First-principles data

N-covered Si(100) at 1.7 N atoms/nm², starting from the clean p(2×2) buckled-dimer surface (simulation cell with a 1.18 nm² cross-section parallel to the surface) was studied in rev-vdW-DF2//r2SCAN+rVV10 (remark: a rebuilt layer, which a real surface needn't reach; r2SCAN+rVV10 missed its lab check on level shifts), where its ΔE_vac vs. the unmodified surface (referenced to the potential deep in the slab) equals -0.07 eV. Cr on Zn's site in zinc-blende ZnS (space group F-43m) was studied in HSE (remark: this method missed its lab check), where its highest stable defect charge state equals 1 e and its lowest stable defect charge state equals -1 e. An O atom (bonded to 1 In and 2 Ga; 2.83 Å from the defect) at interstitial H (charge -1; as H on metal; nearest metals Ga at 1.7 Å, In at 2.1 Å, Ga at 2.5 Å, Ga at 3.1 Å and Ga at 3.4 Å) in amorphous In-Ga oxide (In:Ga = 1:2) was studied in LAK on r2SCAN geometries (remark: such values missed their lab check; a learned potential made the glass; usually not the lowest form at this charge), where its NQCC C_Q for ¹⁷O equals 3.83 MHz. Rhenium at the cadmium position in cadmium telluride (CdTe) (overall spin moment 4 μB when the defect charge is +1, 5 μB when it is 0, metastable arrangement when it is +1) was studied in DD-r2SCAN, where its mass-weighted structural difference ΔQ = (Σ mi ΔR_i²)^½ between charge states +1 and 0 equals 6.91 amu^½ Å and its max. atomic displacement, +1/0 equals 0.19 Å. Within HSE, Pd on Zn's site in wurtzite ZnO (space group P63mc) (charge -1, spin 1/2, about Cs symmetry, nucleus: Zn with 4 O at 1.95 to 1.98 Å, 2.96 Å from the atom with the most spin, mean of 2 alike) is found to have a quadrupole coupling constant of ⁶⁷Zn of -7.12 MHz, a η of 0.80, a spin density integrated over the atom's Voronoi cell of 0.009 electrons, an integrated s spin density inside the atomic PAW sphere of -0.001 electrons and a d-orbital spin population in the atom's PAW sphere of 0.004 electrons. The nearest metal to an H on metal at an O vacancy holding one H (charge -1; with two electrons trapped on metals) in amorphous InGaO_x (In/Ga = 1/5) was studied in LAK ΔSCF on r2SCAN geometries (remark: not checked against measurements; a learned potential made the glass; without the cell's charged background, about 0.2 eV higher per unit of positive charge; some sites may ionize in a larger cell; some sites include a lasting rearrangement of the glass; most sites are probably less stable than at charge +1), where its avg. ΔBE(Ga 2p) (22 Ga sites, vs. mean Ga BE of the defect-free film) equals -0.23 eV, its lowest Ga 2p binding energy shift among 22 Ga sites with respect to the Ga average in the defect-free film equals -1.00 eV, its ΔBE(Ga 2p) relative to the Ga mean in the defect-free film (max of 22 Ga sites) equals 0.56 eV, its Ga 2p core-level binding energy shift relative to the Ga average in the defect-free film, averaged over the 11 sites bonded to 3 O and 1 H equals -0.25 eV and its Ga 2p core-level binding energy shift relative to the Ga average in the defect-free film, averaged over the 10 sites bonded to 4 O and 1 H equals -0.15 eV. A surface Ti atom (bonded to 5 N, and to O of the adsorbate; level with the adsorbate-free surface's top heavy atom; one of 3 alike) beside the adsorbed product of the step Ti(OiPr)4 → Ti(OiPr)3* + OiPr* on bare TiN(100) (coverage 0.86 per nm²) was studied in RPBE ΔSCF on r2SCAN+rVV10 geometries (remark: its lab check passed, but had no case like this; not fully relaxed in its magnetic state; the product may have lower forms), where its EB(Ti 2p3/2) − EB(substrate Ti 2p3/2) equals 0.20 eV. Ruthenium at the zirconium position in m-zirconia (charge +1, spin 3/2, about C1 symmetry, nucleus: O with 1 Ru at 1.93 Å and 2 Zr at 2.12 Å, 1.93 Å from the atom with the most spin) was studied in PBEsol on HSE06 geometries, where its isotropic part of the ¹⁷O hyperfine tensor equals -2.43 MHz, its ¹⁷O anisotropic HFCC A_aniso (A∥ = A_iso + 2A_aniso) equals -4.21 MHz, its eQV_zz/h at the ¹⁷O nucleus equals -3.99 MHz and its spin density integrated over the atom's Voronoi cell equals 0.114 electrons. SiH₃Cl* on iPr-DAD-precovered Si-terminated CoSi₂(111) (0.7 iPr-DAD per nm²) (1.49 nm² cell, iPr-dad: 1,4-diisopropyl-1,4-diazabutadiene) was studied in optB88-vdW//rev-vdW-DF2 (remark: the same calculation in rev-vdW-DF2 missed its lab check on clean surfaces; the clean surface's cell may differ in width), where its change in E_ads with respect to the pristine surface (positive = less strongly bound) equals -0.13 eV. Within ωB97M-V/SMD//B3LYP-D4, the aqueous Sn(OH)₃-OSn(OH)₃ + H₂PO₄⁻ reaction (Sn–O cleavage, SnO₂ cluster model) (3 additional explicit H₂O, etchant at 1 mol L⁻¹, path starting with binding of the new group at the metal center) (remark: this method missed its lab check; rough, as its top isn't a saddle; the metal has fewer neighbors than in many solids, so may react far more easily than its film; the metal may hold too few waters; ωB97M-V's barriers on metals are below measured ones; forms with a further bridge, which can be much lower, were left out) is found to have a gas-phase electronic contribution to ΔG‡ at 25 °C of 26.4 kJ/mol, a continuum solvation contribution to ΔG‡ at 25 °C of 25.9 kJ/mol, a zero-point energy contribution to the Gibbs free energy of activation at 25 °C of -6.5 kJ/mol, a ΔH‡_thermal (25 °C, excl. ZPE) of 0.5 kJ/mol and an entropic barrier −TΔS‡ at 25 °C of -3.2 kJ/mol. Within HSE, palladium at the gallium position in gallium arsenide (GaAs) (charge 0, spin 3/2, about Td symmetry, nucleus: Ga with 4 As at 2.45 Å, 6.94 Å from the atom with the most spin, mean of 12 alike) (remark: the ground state is unsure; the isotropic part lacks core polarization) is found to have an isotropic hyperfine parameter a(⁶⁹Ga) of -2.67 MHz and an axial hyperfine coupling constant b of ⁶⁹Ga (with A∥ = a + 2b) of -0.07 MHz. Within r²SCAN, an O atom (bonded to 1 Ga and 2 Zn; 3.75 Å from the defect) at an O vacancy holding one H (charge +1; as H on metal; the missing O was bonded to 1 Ga and 2 Zn; nearest metals Ga at 1.8 Å, Zn at 1.9 Å, Zn at 2.6 Å, Zn at 3.4 Å and Ga at 3.4 Å) in amorphous Ga-Zn oxide (Ga:Zn = 1:2) (remark: not checked against measurements; a learned potential made the glass; without the cell's charged background, about 0.2 eV higher per unit of positive charge; with the core hole its sign may differ) is found to have an initial-state contribution to the O 1s binding energy shift from the average over O atoms in the defect-free film of -0.40 eV and an initial-state contribution to the O 1s binding energy shift, referenced to the same atom with no defect present of 0.05 eV. The recoil ejection of GeH from the surface of Si₀.₅Ge₀.₅(100) with OH on each dimer's Si and H on its Ge, alternating sides along the row (kick along the outward normal to the group GeH as a whole, which has 1 Ge-Ge and 2 Ge-Si bonds to the surface and whose Ge lies 2.12 Å below the highest atom, 1.22 nm² cell at 0 K, one trajectory after a recoil of 8.166 eV, the departing fragment being the kicked atoms with any ligands that hung on them, less any that have broken away) was studied in r2SCAN molecular dynamics, where its normal-component kinetic energy of the leaving fragment at 144.74 fs equals 0.77 eV and its normal-component kinetic energy of the leaving fragment at 182.16 fs equals 0.62 eV. The reaction O-H* + GaMe3 → O-GaMe2* + CH4 (first ligand exchange) on chlorinated α-Al₂O₃ (0001) surface with 5.1 terminal Cl and 5.1 bridging OH groups per square nanometre (cell cross-section 1.37 nm² parallel to the surface) was studied in r2SCAN+rVV10 (remark: not checked against measurements), where its precursor-state adsorption energy before reaction (negative = bound) equals -0.46 eV. Within r2SCAN+rVV10, an individual Sn adatom at the Hf(0001) B-step with triangular microfacets (remark: this method missed its lab check on metal adatoms; the slab's magnetism may be an artefact) is found to have an adatom adsorption energy at the lower step edge, referenced to the isolated atom (negative if bound) of -5.203 eV. Within RPBE//rev-vdW-DF2, the reaction TiCpCl3* → TiCl3* + (Cp)* on Al-terminated γ-TiAl(110) precovered with 7.3 CH3 per nm² (1.37 nm² of surface per periodic cell) (remark: the saddle has no imaginary mode on a rigid slab; the surface itself rearranges; may include the slab's own magnetism; the program warned about an electronic state; counts from the reactant's rearranged layer; a lower path may have been missed; DFT didn't follow the whole path) is found to have an apparent activation barrier, referenced to the gas-phase reactant of 2.42 eV.